Calculations on AuSn (Pnma) with r2SCAN yield an enthalpy of formation of -0.10 eV per atom. As measured, AuSn (hexagonal, P63/mmc) has a formation enthalpy of -30.5 kJ/mol (298 K).

Calculations on VIr5 (P4/mmm) with PBEsol yield an enthalpy of formation of -0.18 eV per atom.

Calculations on Li4Be4AsP3 (Imm2) with PET-MAD-S 1.6 (machine-learned potential) yield an enthalpy of formation of -0.61 eV per atom.

Calculations on Ag2Zn2In2Se3S3 (P1) with PBEsol (remark: doubtful: it relaxed to a cell whose proportions differ from the given one's by over 8%) yield an enthalpy of formation of -0.50 eV per atom.

With HSE06, we obtain for GaB3As3Sb (Cm) an enthalpy of formation of 0.15 eV per atom.

Calculations on HfTi2Pt4Bi4 (I-42m) with PBEsol yield an enthalpy of formation of -0.53 eV per atom.

With optB86b-vdW, we obtain for bismuth sulfide (C2/m) an enthalpy of formation of -0.50 eV per atom. Measurements on Bi2S3 (orthorhombic, Pnma) find a formation enthalpy of -143.1 kJ/mol, or -0.2966 eV/atom (298 K).

Calculations on ZrPd5As (P4/mmm) with PET-OMat-S (machine-learned potential) yield an enthalpy of formation of -0.65 eV per atom.

Calculations on YSc3S4 (Pm-3m) with PET-OMAD-S (machine-learned potential) yield an enthalpy of formation of -2.03 eV per atom.

Calculations on CaSiPAs (I212121) with LAK (remark: doubtful: it includes the strain energy of another functional's geometry) yield an enthalpy of formation of -0.67 eV per atom.

With LDA, we obtain for CsHBrI (Pm) (remark: doubtful: it includes the strain energy of another functional's geometry) an enthalpy of formation of -1.17 eV per atom.

With r2SCAN, we obtain for PbCdSn2Se4 (Pmmm) an enthalpy of formation of -0.53 eV per atom.

With r2SCAN, we obtain for HfZr3N4 (Pm-3m) an enthalpy of formation of -1.93 eV per atom.

Calculations on CsMgAgSe2 (Cmme) with LDA yield an enthalpy of formation of -0.92 eV per atom.

Calculations on AlGaSSe2 (Cc) with LDA yield an enthalpy of formation of -0.72 eV per atom.

Calculations on FeTaF6 (Fm-3m) with PBEsol yield an enthalpy of formation of -2.59 eV per atom.